Formula & Space group & System & Method & Remark & Result & expt. \\
\hline
CV2 & Pbcn & (001) surface, 7.5 Å film & DFT (r2SCAN) & - & γ$_{surf}$ 3.41 J/m2 & - \\
BiIn3Se6 & P21/m & Sn substituting for In (site 2 of 3), 1 in 12 & DFT (r2SCAN) & doubtful & cell spin magnetic moment 0.333 Bohr magnetons; maximum local spin moment 0.064 Bohr magnetons & - \\
Cd5SSe4 & I-4m2 & (100) surface, 4.3 Å film & SCAN+rVV10 & doubtful: it includes the strain energy of another functional's geometry & γ$_{surf}$ 0.39 J/m2 & - \\
hexagonal BPt$_3$ & P6$_3$22, hexagonal & B-site O (O$_{\mathrm{B}}$), sublattice concentration 1/6 & DFT (r2SCAN) & doubtful & ΔE$_{sub}$ 2.36 eV & - \\
rhombohedral Ag$_2$CaGa & R$\bar{3}$m, rhombohedral & (10$\bar{1}$0) surface plane, 7.8 Å thick & DFT (LDA) & doubtful: it includes the strain energy of another functional's geometry & γ$_{surf}$ 1.06 J/m2 & - \\
tetragonal iron disilicide & P4/mmm, tetragonal & (110) surface plane, 7.6 Å thick & PBEsol+DMFT & - & theoretical band gap 0.00 eV & bulk FeSi2 (β, Cmce): band gap = 0.87 eV (pseudo-direct, approximate) \\
orthorhombic ordered Zr$_{0.6}$Ti$_{0.4}$N & Immm, orthorhombic & (010) surface plane, 8.9 Å thick & DFT-PBEsol & - & theoretical band gap 0.00 eV & - \\
orthorhombic BiCaRh & Pnma, orthorhombic & (100) surface plane, 14.6 Å thick & DFT-PBEsol & - & theoretical band gap 0.00 eV & - \\
monoclinic FeMn$_2$Ni$_2$ & C2/m, monoclinic & - & PBEsol+DMFT & - & highest long-lived on-site d-electron moment in the paramagnetic (PM) phase 1.731 Bohr magnetons; max. instantaneous d moment 2.340 Bohr magnetons; ratio of the quasiparticle effective mass to the band mass 2.532 & - \\
orthorhombic Mo$_2$V & Cmcm, orthorhombic & (010) surface plane, 13.0 Å thick & DFT (r2SCAN) & - & theoretical band gap 0.00 eV & - \\
monoclinic BeCl$_3$Rb & C2/m, monoclinic & Cl-site Br (Br$_{\mathrm{Cl}}$) (4-fold site), sublattice concentration 1/18 & hybrid DFT (HSE06) & - & theoretical widest gap in the density of states around E$_F$ 6.558 eV; theoretical gap between the highest occupied and lowest unoccupied levels 6.558 eV & - \\
B20 iron monosilicide & - & Fe-site In (In$_{\mathrm{Fe}}$), sublattice concentration 1/16 & BEEF-vdW & doubtful: the moment doesn't fit the electron count, so bands are partly filled on this k-mesh & theoretical gap between the highest occupied and lowest unoccupied levels 0.000 eV & - \\
rhombohedral MgPb$_4$S$_2$Se$_3$ & R3m, rhombohedral & (11$\bar{2}$0) surface plane, 8.3 Å thick & DFT (r2SCAN) & doubtful: the cells may differ in a second way, such as a distortion that only some of them made, so their differences needn't come from the stated change & E$_{vac}$ − E$_{VBM}$ 4.99 eV & - \\
B2 VRu & Pm-3m & (110) surface, 6.3 Å film & DFT (r2SCAN) & - & density of states N(E) averaged over approximately E$_F$ ± 0.2 eV 0.854 states/eV per atom & - \\
tetragonal Ag$_2$CuMg & I$\bar{4}$m2, tetragonal & (100) surface plane, 9.8 Å thick & r2SCAN+rVV10 & - & density of states N(E) averaged over approximately E$_F$ ± 0.2 eV 0.345 states/eV per atom & - \\
In2Ga3P3As2 & R3m & neutral Ga vacancy (site 1 of 3), 40-atom cell & DFT (r2SCAN) & - & average displacement of first-nearest-neighbor atoms away from the defect site -0.217 Å; largest host-atom relaxation distance 0.438 Å & - \\
elemental gallium-III & - & (110) surface plane, 18.0 Å thick & PBEsol+D3 & - & density of states N(E) averaged over approximately E$_F$ ± 0.2 eV 0.398 states/eV per atom & - \\
tetragonal CaKRbH$_{4}$ & I4mm, No. 107 & neutral missing hydrogen atom (v$_{\mathrm{H}}$) (site 3 of 3), 35-atom cell & DFT (r2SCAN) & - & cell spin magnetic moment 1 Bohr magnetons; maximum local spin moment 0.052 Bohr magnetons & - \\
monoclinic ordered PbSn$_2$S$_{1.5}$Se$_{1.5}$ & P2/m, monoclinic & - & HSEsol & - & theoretical band gap 0.00 eV & - \\
triclinic ordered Tl$_2$S$_{0.5}$Se$_{0.5}$ & P$\bar{1}$, triclinic & - & DFT (r2SCAN) & - & Debye temperature from elastic constants 101.3 K & - \\
Au2Al & - & (001) film, about 11 Å thick, with Zn for the outermost Au & optPBE-vdW & - & work function φ 4.41 eV & - \\
tetragonal CoO$_6$PtSr$_2$ & I4/m, tetragonal & - & DFT-PBEsol & - & second-order elastic constant C$_{13}$ 118.2 GPa; second-order elastic constant C$_{33}$ 138.0 GPa; second-order elastic constant C$_{44}$ 35.41 GPa; maximum local spin moment 1.750 Bohr magnetons; ν (Hill average) 0.343; longitudinal wave velocity of the polycrystalline aggregate 5.357 km/s & - \\
tetragonal Ag$_2$NbPd$_5$ & I4/mmm, tetragonal & Pd-site Pt (Pt$_{\mathrm{Pd}}$) (next to 4 Ag, 2 Nb and 6 Pd), sublattice concentration 1/20 & optB88-vdW & doubtful: it includes the strain energy of another functional's geometry & ΔE$_{sub}$ -0.18 eV & - \\
tetragonal Ge$_2$Zr$_3$ & P4/mbm, tetragonal & neutral Zr vacancy defect (v$_{\mathrm{Zr}}$) (4-fold site), 30-site supercell & DFT (LDA) & - & density of states N(E) averaged over approximately E$_F$ ± 0.4 eV 0.685 states/eV per atom & - \\